First-principles data

r2SCAN + T-matrix and Boltzmann transport run on 4H-silicon carbide, Ag replacing Si (Ag_Si), 4H, Si(h) site, neutral charge state, 3 unpaired electrons, directionally averaged (remark: this method missed its lab check; leaves out scattering by the defect's spin or reorientation) finished: defect density required to reduce the lattice thermal conductivity by 10% at 300 K = 1.5e+18 per cm³, defect density required to reduce the lattice thermal conductivity by 50% at 300 K = 4.6e+19 per cm³